- Al(Me-amd)(C2H5)2 adsorbed on Al-terminated NiAl(100), Me-amd: N,N'-dimethylacetamidinate: rev-vdW-DF2 (remark: a bond is so stretched that an adsorbate may be little more than its pieces) shortest bond from adsorbate Al to surface Al 2.54 Å, shortest bond from adsorbate C to surface Al 2.08 Å, shortest bond from adsorbate N to surface Al 2.00 Å, Al-C bond length within the adsorbate 1.99 Å, C-C bond length within the adsorbate 1.53 Å, longest C-N bond length within the adsorbate 1.54 Å